First-principles data

| formula | case | method | remark | E_vac − EF [eV] |
|---|---|---|---|---|
| WZrS₄ | two-dimensional structure, lattice parameters set to WMoS₄ values | DFT-r2SCAN | - | 5.42 |
| V2SSe3 | sheet, on the lattice of W2SSe3 | DFT-PBE | doubtful | 5.37 |
| VGe₂As | two-dimensional structure, biaxial strain ε∥ = -0.5% | r2SCAN+rVV10 | - | 4.61 |
| Hf2VSnS8 | sheet | DFT (LDA) | - | 6.05 |